First-principles data

Within GFN1-xTB (tight binding), monoclinic SnSi5C6 [C2] (P = 20 GPa) (remark: doubtful) is found to have an average electron effective mass of 0.41 m0.

Within optB86b-vdW, tetragonal MgSnS2 [P4mm] is found to have an average electron effective mass of 0.37 m0.

Within DFT (PBE), rhombohedral Cs2Fe3ZrF12 [R-3m] (remark: doubtful: the gap is so narrow that the bands may be inverted) is found to have an average electron effective mass of 3.55 m0.

Within MS2, a 2D sheet of W2Mo2S5Se3 is found to have an average electron effective mass of 0.40 m0.

Within r2SCAN meta-GGA, HfSnSi2O8 [Pm] (+1% biaxial strain in the (001) plane) is found to have an average electron effective mass of 0.49 m0.

Within DFT (PBE), monoclinic CdZn5O6 [Cm] (+2% axial strain along [100] at fixed cross-section) is found to have an average electron effective mass of 0.09 m0.

Within DFT-LDA, orthorhombic HfGe2SiO8 [Pmmm] is found to have an average electron effective mass of 0.33 m0.

Within rev-vdW-DF2, trigonal Ge3Br2I4 [P-3m1] is found to have an average electron effective mass of 0.48 m0.